First-principles data

TiNb2Al9 (Fmmm), neutral Nb vacancy, 36-atom cell by HSE06 → average DOS within approximately ±0.4 eV of the Fermi level 0.250 states/eV per atom